Crystal; Case; Functional; Closest O(ads)–Ru(surf) contact [Å]; O–H bond length in the adsorbate [Å]
H2O adsorbed on Ru(0001) precovered with 1.3 dmpd per nm²; 1.59 nm² cell, dmpd: 2,4-dimethylpentadienyl; rev-vdW-DF2; 2.33; 0.98